Simulation summary

r2SCAN+rVV10 with HSE06 band edges gives Ni on Zn's site in Zn2TeSe (I-42d) (in the growth that favours it most) a formation energy at the VBM for charge state +1 of 0.55 eV, a formation energy at the VBM for charge state 0 of 0.68 eV, a formation energy at the VBM for charge state -1 of 2.10 eV and a formation energy at the VBM for charge state -2 of 4.66 eV.